Computed values

When CdTe (F-43m) is measured, the band gap is 1.5 eV (bulk). We ran r²SCAN with spin-orbit coupling on zinc-blende CdTe in F-43m and found that its band gap with spin-orbit coupling in r2SCAN is 0.96 eV.
When Y6CuBi2 in P-62m (no spin) is calculated with DFT-r2SCAN, the shear modulus is 32.3 GPa and the Young's modulus is 81.8 GPa.